ordered CsGeI1.5Br1.5 (space group Cm) / LDA / mean distance from I to its nearest neighbour: 2.797 Å
Co1 Cu1 Hf2 (space group P4/mmm), neutral Cu vacancy (V_Cu), supercell size: 32 atoms / GGA-PBEsol / mean outward shift of the defect site's first shell of neighbours: -0.062 Å / largest shift of a host atom: 0.062 Å